Co21B6Sn2 (#225) by r2SCAN => formation energy per atom -0.1 eV per atom
InGa4N2As3 (R3m) by vdW-DF3-opt2 (remark: doubtful: it includes the strain energy of another functional's geometry) => formation energy per atom 0.0 eV per atom
ZrAl6 (#12) by PET-OMAD-S (machine-learned potential) => formation energy per atom -0.1 eV per atom
VPt (#129) by MS2 (remark: doubtful: it includes the strain energy of another functional's geometry) => formation energy per atom -0.4 eV per atom
TiVPd10 (C2/m) by PBEsol => formation energy per atom -0.4 eV per atom
TiAuB (#164) by TPSS (remark: doubtful: it includes the strain energy of another functional's geometry) => formation energy per atom -0.7 eV per atom
Mg3CdTi4N8 (#1) by vdW-DF2 (remark: doubtful: it includes the strain energy of another functional's geometry) => formation energy per atom -1.3 eV per atom
Sc4ZrN5 (I4/m) by PBEsol => formation energy per atom -2.1 eV per atom
Hf2ReS3Se3 (#8) by PBEsol (remark: doubtful: it includes the strain energy of another functional's geometry) => formation energy per atom -1.0 eV per atom
HgMnCl6 (#12) by rev-vdW-DF2 => formation energy per atom -0.8 eV per atom
Na2AgAuTe2 (Amm2) by PBEsol => formation energy per atom -0.5 eV per atom
Na2SrSe2 (#164) by r2SCAN => formation energy per atom -1.7 eV per atom